First-principles data

aqueous conversion of [Ce(C3H2O4)(H2O)8]⁺ (tricapped trigonal prismatic, doublet, ligand bound by 1 carboxyl O) to [Ce(C3H2O4)(H2O)5]⁺ (capped trigonal prismatic, doublet, ligand bound by 2 carboxyl O), balanced by liquid water; ligand, in any protonation state: malonate by r2SCAN-D4/SMD//B3LYP-D4 with no outer waters (remark: not checked against measurements; Ce's f orbital was held fixed, which can move it by several kJ/mol) -> standard Gibbs energy change at 25 °C -1.3 kJ/mol
amorphous In-Ga mixed oxide with a molar In-to-Ga ratio of 1:2, O atom (bonded to 2 In and 1 Ga; 2.86 Å from the defect) at interstitial H (charge -1; as H on metal; nearest metals In at 1.8 Å, Ga at 1.9 Å, Ga at 3.2 Å, In at 3.3 Å and Ga at 3.7 Å) by r2SCAN meta-GGA (remark: such values missed their lab check; a learned potential made the glass; usually not the lowest form at this charge) -> quadrupole coupling C_Q of ¹⁷O 5.14 MHz, field-gradient asymmetry η 0.43
clean NiSi(010) surface (indexed in Pnma with b as the shortest axis), surface Si atom (bonded to 4 Ni and Si, and to Cl of the adsorbate; 0.1 Å above the adsorbate-free surface's top heavy atom) beside reacted PCl3 (split into Cl2P (on Ni and Si) and Cl (on Si)), adsorbed at a surface density of 0.89 × 10¹⁴ per cm² by PBEsol ΔSCF on r2SCAN+rVV10 geometries (remark: its lab check passed, but had no case like this; the thin slab distorts; the surface is metastable, as it has a lower form; other products may be lower) -> core-level Si 2p3/2 binding energy (from the Fermi level, calibrated to one measured line) 100.03 eV, core-level Si 2p3/2 binding-energy shift (relative to the substrate's own line) 0.26 eV
bare TiN(100) slab, reaction BuCHCH2 → C6H11* + H* (by C-H scission, with the H going to the surface's N; BuCHCH2 = 1-hexene), simulation cell cross-section 1.16 nm² by r2SCAN+rVV10 -> H-N distance at the transition state (a bond that the reaction forms) 1.23 Å, C-H distance at the transition state (a bond that the reaction breaks) 1.50 Å, lower bound on the transition state's imaginary frequency 1050 cm-1
amorphous HfO2 with 6.7 OH/nm², bis(cyclopentadienyl)dimethylhafnium adsorbed on a full inhibitor layer of butanethiol (bound by BuSH + OH* → C4H9S* + H2O; 3.3 per nm²), cell footprint 1.19 nm², gas pressure set to 10 Pa by transition-state theory on rev-vdW-DF2//r2SCAN+rVV10 (remark: not checked against measurements; one patch of a glass that a learned potential made; with estimated vibrations) -> log10 of the equilibrium fractional coverage by the intact molecule, ignoring reactions (250 °C) -8.9
P substituting for Al at the Σ3 (111)[1-10] symmetric tilt grain boundary in CsCl-type RuAl, one solute atom per 0.62 nm² by r2SCAN meta-GGA (remark: not checked against measurements) -> segregation energy from a substitutional site in bulk RuAl (negative if bound) (most stable site) -0.14 eV
Si (Fd-3m) with B on 0.781% of the Si sites (3.9×10²⁰ cm⁻³), periodic array of neutral dopants, at the undoped r2SCAN lattice, no spin-orbit coupling by LAK on r2SCAN geometries (remark: the same calculation in HSE06 missed its lab check) -> calculated change in the band gap (undoped host with as many holes in jellium) 0.008 eV, optical effective mass (undoped host with as many holes in jellium) 0.361 m_e, unscreened plasma energy (undoped host with as many holes in jellium) 1.22 eV
amorphous In-Ga-Zn oxide (In:Ga:Zn = 1:1:2), O atom (neighbours Zn at 1.90 Å (which has 3 O), Zn at 1.98 Å (4 O), Zn at 2.00 Å (4 O), In at 2.24 Å (6 O); 2.55 Å from the defect) at an O vacancy (charge +2; the missing O was bonded to 2 In and 2 Zn; nearest metals Zn at 2.1 Å, In at 2.1 Å, In at 2.5 Å, Zn at 2.7 Å and Zn at 3.3 Å) by r2SCAN ΔSCF (remark: not checked against measurements; a learned potential made the glass; without the cell's charged background, about 0.2 eV higher per unit of positive charge) -> core-level O 1s binding-energy shift (relative to its element's mean in the defect-free film) 0.30 eV
fluorinated MgO(111) surface (13.1 bridging F/nm²) after substitution of 6.6 O/nm² with 2 F per O, 0.92 nm^2 surface supercell by r2SCAN+rVV10 (remark: a rebuilt layer, which a real surface needn't reach; from a provisional projection) -> mean ICOHP of the intact back bonds to F, O before the modification (surface Mg bonded to 1 F of the added atoms) -1.35 eV, mean ICOHP of the intact back bonds to F, O after the modification (surface Mg bonded to 1 F of the added atoms) -1.36 eV
amorphous mixed oxide of indium, gallium and zinc in the atomic proportions 5:1:6, O atom (bonded to 2 In and 2 Zn; 3.06 Å from the defect) at interstitial H (charge -1; as a hydroxyl; nearest metals Zn at 2.5 Å, In at 2.6 Å, In at 2.6 Å, Ga at 2.7 Å and Zn at 2.9 Å) by HSE06 on r2SCAN geometries (remark: such values missed their lab check; a learned potential made the glass; it may ionize in a larger cell; metals trap two of the electrons, and in HSE06 such forms are almost never as stable as charge +1) -> quadrupole coupling C_Q of ¹⁷O 4.08 MHz
F/Si(100)-(2×1) with F-Si-Si-F dimers, etch step (*Si)2(*SiF)SiF + HF(g) → (*Si)2SiF2 + *SiHF (HF breaking the Si-Si dimer bond; doped with As; As in place of a subsurface Si, two bonds from the site), supercell cross-section 1.18 nm² by transition-state theory on rev-vdW-DF2//r2SCAN+rVV10 (remark: r2SCAN+rVV10 missed its lab check on barriers; a state is metallic, and so sensitive to the k-mesh; for very heavy doping, and the dopant's effect is uncertain by about 0.1 eV) -> log10 of the rate of crossing the barrier in s⁻¹ (from the gas at 1 Torr, per free site, 25 °C) -15.4, log10 of the rate of crossing the barrier in s⁻¹ (from the gas at 1 Torr, per free site, 250 °C) -7.4, log10 of the rate of crossing the barrier in s⁻¹ (from the gas at 1 Torr, per free site, 600 °C) -3.1, log10 of the rate constant of crossing the barrier in s⁻¹ (from the adsorbed state, 25 °C) -11.4, log10 of the rate constant of crossing the barrier in s⁻¹ (from the adsorbed state, 250 °C) -1.2, log10 of the rate constant of crossing the barrier in s⁻¹ (from the adsorbed state, 600 °C) 4.3
non-crystalline Si3N4 with 4.3 surface NH2 and 4.3 surface NH per square nanometer, (benzene)(1,3-cyclohexadiene)ruthenium adsorbed on a full inhibitor layer of acetic acid (bound by AcOH + NH2* → C2H3O2* + NH3; 4.3 per nm²), less one molecule per cell,, cell footprint 1.16 nm², gas pressure set to 10 Pa by transition-state theory on r2SCAN+rVV10 (remark: not checked against measurements; one patch of a glass that a learned potential made; the slab has a lower form; with estimated vibrations) -> log10 of the equilibrium fractional coverage by the intact molecule, ignoring reactions (250 °C) -6.5
N on O's site in amorphous In-Zn oxide (In:Zn = 1:3), Fermi level at the conduction band minimum, against ½N2 and ½O2 by HSE06 hybrid DFT (remark: a learned potential made the glass; not checked against measurements, and a related check on crystals missed) -> standard deviation over sites of the formation energy (charge +1) 0.53 eV, standard deviation over sites of the formation energy (charge -1) 0.24 eV
conversion of surface-bound cyclo[C(CHC)CHCCHCHCH] to cyclo[C(CHC)CCCHCHCH] by O adatoms, with OH* as co-product, on Ru(10-11) by RPBE//rev-vdW-DF2 (remark: the barrier may be too low, as DFT didn't follow the whole path) -> activation barrier from the separately adsorbed reactants 1.71 eV
InGaZnO4 quenched into the amorphous state at 3 K ps⁻¹, O atom (bonded to 1 In, 2 Ga and 1 Zn; 3.78 Å from the defect) at an O vacancy (charge +2; the missing O was bonded to 3 Ga; nearest metals Ga at 1.7 Å, Ga at 2.1 Å, Ga at 2.7 Å, Ga at 2.7 Å and In at 3.3 Å) by LAK on r2SCAN geometries (remark: such values missed their lab check; a learned potential made the glass; includes a lasting rearrangement of the glass) -> quadrupole coupling C_Q of ¹⁷O -2.90 MHz
LaOs2Si2 (space group I4/mmm), geometry optimized at the r²SCAN level by HSE06 hybrid DFT -> product ρλ of resistivity and mean free path (constant mean free path, along a) 25.0 ×10⁻¹⁶ Ω m², product ρλ of resistivity and mean free path (constant mean free path, along c) 10.1 ×10⁻¹⁶ Ω m², product ρλ of resistivity and mean free path (constant mean free path, from the conductivity's mean over directions) 16.7 ×10⁻¹⁶ Ω m²
[Hf(C2O4)(H2O)6]²⁺ complex in water, square antiprismatic, singlet, ligand bound by 2 carboxyl O; ligand, in any protonation state: oxalate by ωB97M-V/SMD//B3LYP-D4 with no outer waters -> lowest Wiberg bond order from Hf to the ligand's carboxyl O 0.54, highest Wiberg bond order from Hf to the ligand's carboxyl O 0.56, lowest Wiberg bond order from Hf to water 0.36, highest Wiberg bond order from Hf to water 0.42
tungsten (space group Im-3m), carbon atoms inserted at random interstitial positions, concentration of 3.0 per 100 host sites by GGA-PBEsol -> root-mean-square displacement of the atoms from their lattice sites 0.11 Å, largest principal strain against the perfect crystal at equal volume (in any cell, uncertain by up to 2 points) 0.7 %, mean number of W neighbors of an interstitial 6
the reaction CH3CH2OH* → CH3CHOH* + H* on Ni(111) by optB88-vdW//rev-vdW-DF2 (remark: the same calculation in rev-vdW-DF2 missed its lab check) -> activation barrier from the adsorbed reactant 0.87 eV, energy of the transition state relative to the gas-phase reactant 0.14 eV
Pca2₁ ZrO2 with 6.25% Ge on the cation sites, (111) layer under equibiaxial strain of -1%, one Zr30Ge2O64 special quasi-random cell, domain-wall-free polarization reversal through the tetragonal phase by HSE06 on r2SCAN+rVV10 geometries (remark: not checked against measurements; the path passes a structure below both polar states) -> switching barrier 11.6 meV per formula unit
MoCl3(a) → MoCl2(a) + Cl(a) on the Si-terminated (112) face of the tetragonal polymorph of MoSi2 by harmonic transition-state theory on optB88-vdW//rev-vdW-DF2 (remark: the same calculation in rev-vdW-DF2 missed its lab check on barriers) -> log10 of the forward rate constant in s⁻¹ (200 °C) 10.1, log10 of the forward rate constant in s⁻¹ (300 °C) 10.5, log10 of the forward rate constant in s⁻¹ (400 °C) 10.8, log10 of the backward rate constant in s⁻¹ (300 °C, per site at unit coverages) 6.5
gaseous CoFCl2, name: dichlorofluorocobalt by ωB97M-V//ωB97X-D3(BJ) -> Co 3d share of the extra electron's orbital in the relaxed anion 84 %, Cl 3p share of the extra electron's orbital in the relaxed anion 14 %, root-mean-square radius of the extra electron's orbital in the relaxed anion 1.2 Å
O-vacancy defect in a-In-Ga-Zn-O of metal composition In:Ga:Zn = 2:1:3 (atomic), O site avg., first neighbours = 1 In + 1 Ga + 1 Zn by r2SCAN meta-GGA (remark: a learned potential made the glass; not checked against measurements) -> energy relative to the average O site (charge +2) 0.17 eV
a-HfSiO4, reaction Si-O + H2O → Si-OH + H-O of one molecule with one Si-O bond, at a typical Si–O–Si linkage of 140°, breaking bond 1.62 Å, target Si bonded to 4 O, leaving O to 2 Si by PBE0-D3(BJ) on r2SCAN+rVV10 geometries (remark: barely checked against measurements; a learned potential made the glass; other bonds change too; probably about 0.2 eV too low, to judge by coupled cluster on molecules; the search is unsure in glasses with a metal; the highest of 2 saddles; includes the molecule's move from another atom, where it may react more easily) -> activation barrier (from the molecule's lowest state beside the bond) 2.69 eV